Calculated properties

[rev-vdW-DF2] AlH3(N(CH3)3) adsorbed on Ru(0001) precovered with 11.8 F per nm², 1.02 nm² cell (remark: an adsorbed state may be short-lived; it may split as it lands): total net Bader charge summed over the adsorbate atoms = 1.17 e, Δφ on adsorption = -1.98 eV, highest unscaled harmonic adsorbate frequency ω_max = 3053 cm-1
[rev-vdW-DF2] CH₃ adsorbed on the Ir(111) surface with 1.9 preadsorbed Cp ligands per nm², 1.61 nm² cell (remark: the layer has a lower arrangement that the search missed): total net Bader charge summed over the adsorbate atoms = -0.19 e, Δφ on adsorption = 0.01 eV, highest unscaled harmonic adsorbate frequency ω_max = 3003 cm-1
[rev-vdW-DF2] incoming H atom adsorbed on Mo(321) with 14.4 NH per nm² already on the surface, 1.11 nm² cell (remark: the search may have missed a lower arrangement of the layer): total net Bader charge summed over the adsorbate atoms = -0.40 e, Δφ on adsorption = -0.08 eV, highest unscaled harmonic adsorbate frequency ω_max = 1330 cm-1